- Nb6Ti2Zr [C2/m], (010) facet, 9.2 Å thin film: HSE06 hybrid DFT computed band gap 0.0 eV
- SrPdAl3, (100) film, about 13 Å thick, with Sn for the outermost Al: r2SCAN meta-GGA computed band gap 0.0 eV
- Al2Rh3W, (101)-oriented film, ~11 Å thick ({301} of the parent tetragonal lattice), outermost Al replaced by Co: HSE06 hybrid DFT computed band gap 0.0 eV
- Tl2TeCl4I2 [I4/m]: HSE06 hybrid DFT computed band gap 2.6 eV
- Co3FeSc4, (100)-oriented film, ~9 Å thick ({110} of the parent cubic lattice), outermost Co replaced by Ir: HSE06 hybrid DFT computed band gap 0.0 eV
- ZnSr2Ba2, (001)-oriented film, roughly 13 angstroms thick, using the ordered phase's crystallographic axes, outermost strontium atoms replaced by europium: DFT (PBEsol) computed band gap 0.0 eV
- Co3Pd [Pm-3m], (111) surface, 4.1 Å film: v2-sregTM computed band gap 0.0 eV
- TaSi2C3 [I-4m2], (100) facet, 7.9 Å thin film: DFT (PBEsol) computed band gap 0.0 eV
- SnGeSiO6 [P312], (11-20) facet, 9.6 Å thin film: r2SCAN meta-GGA computed band gap 2.2 eV
- CoCuSn6 [R-3], (10-10) surface, 3.5 Å film: HSE06 hybrid DFT computed band gap 0.0 eV
- Zn2AgPd8 [Immm], (001) facet, 11.9 Å thin film: r2SCAN+SOC computed band gap 0.0 eV
- WCa2O5 [C2], (001) facet, 21.5 Å thin film: HSEsol computed band gap 5.0 eV
- Li2Ba2ZrS5 [C2/m], (010) surface, 8.0 Å film: HISS+SOC computed band gap 3.4 eV
- Mo3V2 [R-3m], (10-11) facet, 3.6 Å thin film: r2SCAN meta-GGA computed band gap 0.0 eV
- AuCd-type PtNb, (100) facet, 6.9 Å thin film: HSE06 hybrid DFT computed band gap 0.0 eV [observed: bulk PtNb (phase not stated): band gap = 0 eV (a metal, no gap)]
- Zn3Sr4F14 [P-62m]: HSE06 hybrid DFT computed band gap 7.3 eV
- Pt5Rh5Nb2 [C2/m], (100) facet, 10.4 Å thin film: HSE06 hybrid DFT computed band gap 0.0 eV
- GaCu2Ti3 [P4/mmm], (101) facet, 10.8 Å thin film: HSE12s computed band gap 0.0 eV
- IrNb [Pmma]: rev-vdW-DF2 computed band gap 0.0 eV [observed: IrNb (phase not stated): band gap = 0 eV (a metal, no gap)]
- NiCoB2 [Pm]: mBEEF computed band gap 0.0 eV
- RuPt2Ni2Al5 [P4mm]: HSE06 hybrid DFT computed band gap 0.0 eV
- AgCa2N [Cmcm]: HISS computed band gap 0.0 eV
- VCrMnGe [F-43m]: r2SCAN+rVV10 (remark: doubtful) computed band gap 0.0 eV
- AuNb8 [I4/mmm], (100) facet, 9.7 Å thin film: DFT (PBEsol) computed band gap 0.0 eV